Simulation summary

Q: What does r2SCAN molecular dynamics give for one impact of a neutral 25 eV Ar atom on pristine monoclinic HfO₂(1̄11) (normal incidence, impact parameters 0.80 Å to O (1.2 Å deep) and 1.59 Å to Hf (1.2 Å deep), slab at 0 K, depth measured from the topmost host atom, positive inward) (remark: one trajectory, not a mean)?
A: The kinetic energy of the projectile at t = 36.4 fs is 3.02 eV, the kinetic energy of the projectile at t = 52.4 fs is 1.93 eV, the kinetic energy of the projectile at t = 101 fs is 3.04 eV, the kinetic energy of the projectile at t = 131 fs is 3.52 eV, the kinetic energy of the projectile at t = 146 fs is 3.49 eV and the kinetic energy of the projectile at t = 176 fs is 3.45 eV.

Q: What does r2SCAN molecular dynamics give for one impact of a neutral 25 eV Ar atom on dimerized Si(100) (2×1) with a single F chemisorbed on every dimer atom (incident along the normal, on a line that passes 1.28 Å from F 1.5 Å above the top and 1.26 Å from Si at the top, slab at 0 K, depths below the host's highest atom, negative above it) (remark: one trajectory, not a mean)?
A: The kinetic energy of the projectile at t = 33.6 fs is 14.78 eV, the kinetic energy of the projectile at t = 41.8 fs is 9.60 eV, the kinetic energy of the projectile at t = 80.9 fs is 0.53 eV, the kinetic energy of the projectile at t = 140 fs is 1.63 eV, the kinetic energy of the projectile at t = 161 fs is 1.78 eV and the kinetic energy of the projectile at t = 203 fs is 1.77 eV.

Task: estimate the r2SCAN molecular dynamics result for one impact of a neutral 36 eV Ar atom on graphite (0001) substrate (normally incident on a substrate at 0 K, aimed 0.1 Å off the center of the widest hollow among the outermost atoms, along a line 1.32 and 1.36 Å from two top-layer carbon atoms, depths from the outermost substrate atom, negative on the vacuum side) (remark: one trajectory, not a mean).
Answer: kinetic energy of the projectile at t = 1 fs 36.01 eV, kinetic energy of the projectile at t = 5.9 fs 35.53 eV, kinetic energy of the projectile at t = 10.9 fs 32.09 eV, kinetic energy of the projectile at t = 16.6 fs 19.22 eV, kinetic energy of the projectile at t = 19.4 fs 11.39 eV and kinetic energy of the projectile at t = 37.2 fs 0.63 eV

Task: estimate the r2SCAN molecular dynamics result for one impact of a neutral 25 eV He atom on pristine W(100) (incident at 90° to the surface plane, undeflected path 1.41 Å from one W and 1.74 Å from a second, both in the topmost layer, target temperature 0 K, depth increasing inward from the highest host atom) (remark: one trajectory, not a mean).
Answer: kinetic energy of the projectile at t = 0.4 fs 24.95 eV, kinetic energy of the projectile at t = 2.3 fs 24.82 eV, kinetic energy of the projectile at t = 4.1 fs 24.46 eV, kinetic energy of the projectile at t = 6 fs 23.55 eV, kinetic energy of the projectile at t = 8 fs 20.98 eV and kinetic energy of the projectile at t = 10.1 fs 18.11 eV

Q: What does r2SCAN molecular dynamics give for one impact of a neutral 14.3 eV Xe atom on bare Pt(111) (incident at 45° from the normal, on a line that passes 0.88 Å from Pt at the top and 1.29 Å from Pt at the top, slab at 0 K, depths below the host's highest atom, negative above it) (remark: one trajectory, not a mean)?
A: The kinetic energy of the projectile at t = 88.2 fs is 4.85 eV, the kinetic energy of the projectile at t = 96.3 fs is 4.40 eV, the kinetic energy of the projectile at t = 142.2 fs is 6.12 eV, the kinetic energy of the projectile at t = 185.2 fs is 6.26 eV, the kinetic energy of the projectile at t = 206.6 fs is 6.22 eV and the kinetic energy of the projectile at t = 249.8 fs is 6.15 eV.

Task: estimate the r2SCAN molecular dynamics result for one impact of a neutral 50 eV Ar atom on rearranged amorphous Si₃N₄ with NH₂ and NH groups (normal incidence, impact parameters 1.12 Å to N (4.2 Å deep) and 0.41 Å to Si (5.2 Å deep), slab at 0 K, depth measured from the topmost host atom, positive inward) (remark: one trajectory, not a mean; a learned potential made the glass).
Answer: kinetic energy of the projectile at t = 26.2 fs 42.10 eV, kinetic energy of the projectile at t = 31 fs 31.03 eV, kinetic energy of the projectile at t = 36.7 fs 15.92 eV, kinetic energy of the projectile at t = 59.3 fs 5.31 eV, kinetic energy of the projectile at t = 186.7 fs 0.47 eV and kinetic energy of the projectile at t = 312.6 fs 2.53 eV

Task: estimate the r2SCAN molecular dynamics result for one impact of a neutral 35 eV Ar atom on pristine Ru(0001) (normally incident on a substrate at 0 K, aimed 0.1 Å off the center of the widest hollow among the outermost atoms, along a line 1.46 and 1.58 Å from two top-layer ruthenium atoms, depths from the outermost substrate atom, negative on the vacuum side) (remark: one trajectory, not a mean).
Answer: kinetic energy of the projectile at t = 41 fs 1.75 eV, kinetic energy of the projectile at t = 107.2 fs 1.57 eV, kinetic energy of the projectile at t = 129.7 fs 1.96 eV, kinetic energy of the projectile at t = 150.2 fs 2.21 eV and kinetic energy of the projectile at t = 189.5 fs 2.29 eV

Q: What does r2SCAN molecular dynamics give for one impact of a neutral 15 eV Ar atom on bare Mo(110) (incident along the normal, aimed at a point 0.1 Å from the middle of the widest gap between the top atoms, on a line that passes 1.56 Å from Mo at the top and 1.72 Å from Mo at the top, slab at 0 K, depths below the host's highest atom, negative above it) (remark: one trajectory, not a mean)?
A: The kinetic energy of the projectile at t = 49.9 fs is 0.25 eV, the kinetic energy of the projectile at t = 77.5 fs is 2.21 eV, the kinetic energy of the projectile at t = 96.1 fs is 2.92 eV, the kinetic energy of the projectile at t = 113.1 fs is 3.12 eV, the kinetic energy of the projectile at t = 129.8 fs is 3.16 eV and the kinetic energy of the projectile at t = 146.4 fs is 3.16 eV.

Task: estimate the r2SCAN molecular dynamics result for one impact of a neutral 15 eV Ar atom on a-SiO₂ surface model carrying 1.4 free OH per square nanometre (incident along the normal, aimed at a point 0.1 Å from the middle of the widest gap between the top atoms, on a line that passes 0.78 Å from O 3.4 Å below the top and 1.48 Å from Si 3.7 Å below the top, slab at 0 K, depths below the host's highest atom, negative above it) (remark: the total energy wasn't well conserved; one trajectory, not a mean; a learned potential made the glass).
Answer: kinetic energy of the projectile at t = 1.3 fs 15.03 eV, kinetic energy of the projectile at t = 8.8 fs 14.97 eV, kinetic energy of the projectile at t = 16.3 fs 14.65 eV, kinetic energy of the projectile at t = 23.8 fs 13.16 eV, kinetic energy of the projectile at t = 32.8 fs 7.70 eV and kinetic energy of the projectile at t = 46.3 fs 2.92 eV

Task: estimate the r2SCAN molecular dynamics result for one impact of a neutral 5 eV Cl atom on single-layer MoS₂ nanosheet (incident at 90° to the surface plane, undeflected path 1.44 Å from one S and 1.89 Å from a second, both in the topmost layer, target temperature 0 K, depth increasing inward from the highest host atom) (remark: one trajectory, not a mean).
Answer: kinetic energy of the projectile at t = 1.3 fs 5.28 eV, kinetic energy of the projectile at t = 13 fs 5.43 eV, kinetic energy of the projectile at t = 24.5 fs 5.40 eV, kinetic energy of the projectile at t = 36.6 fs 4.15 eV, kinetic energy of the projectile at t = 51 fs 0.48 eV and kinetic energy of the projectile at t = 65.5 fs 0.46 eV

Q: What does r2SCAN molecular dynamics give for one impact of a neutral 50 eV Ar atom on pristine Cu(111) (incidence: normal, aim offset: 0.1 Å from the highest Cu, impact parameters: 0.10 Å (Cu, top) and 1.36 Å (Cu, 2.1 Å below top), slab: 0 K, depth origin: highest host atom (negative = above)) (remark: one trajectory, not a mean)?
A: The kinetic energy of the projectile at t = 31.4 fs is 4.22 eV, the kinetic energy of the projectile at t = 44.1 fs is 4.95 eV, the kinetic energy of the projectile at t = 58.1 fs is 5.17 eV, the kinetic energy of the projectile at t = 70.9 fs is 5.22 eV and the kinetic energy of the projectile at t = 83.8 fs is 5.23 eV.